r²SCAN+rVV10 gives Si0.5Ge0.5(100)-(2×1) with H-capped dimers (one H per dimer atom) and adsorbed WOCl4 (coverage 0.82 per nm², intact) (remark: the gap nearly closes, so it's sensitive to the cell and method; one random arrangement of the alloy) a net Bader charge on the adsorbate of -0.13 e and a vacuum level shift on adsorption of 0.54 eV.